When heavily Ga-doped Si₃Ge (P-4m2) with 2.08% substitution on the Ge sublattice (2.5×10²⁰ cm⁻³) (long-range-ordered alloy, regularly spaced neutral dopants, constrained to the pristine r2SCAN cell, no SO coupling) is calculated with r²SCAN (remark: not checked against measurements), the number of mobile holes per impurity atom is 1.